Calculated properties

| formula | case | method | length of the In–F bond that is cleaved in the reaction [Å] | indium-fluorine bond order from Mayer analysis for the bond that the reaction breaks | length of the H–O bond that is cleaved in the reaction [Å] | hydrogen-oxygen bond order from Mayer analysis for the bond that the reaction breaks | r_In–O (bond formed during the reaction) [Å] | Mayer bond order of the In–O bond formed in the reaction |
|---|---|---|---|---|---|---|---|---|
| the reactant complex of the gas-phase protolysis InF3 + H2O2 → In(OOH)F2 + HF | singlet | ωB97X-D3(BJ) | 1.97 | 0.73 | 0.99 | 0.91 | 2.27 | 0.37 |